Simulation summary

Q: What does DFT-r2SCAN give for a vanadium-on-Si substitution neighboring a P-on-C substitution in 4H-SiC (ground-state structure at each charge state q) (remark: not checked against measurements)?
A: The (2+/1+) CTL above the VBM is 0.55 eV, the rate of change with pressure of E<sub>T</sub> − E<sub>V</sub> for the (+2/+1) level is 9 meV/GPa and the d[E<sub>C</sub> − ε(+2/+1)]/dP is -7 meV/GPa.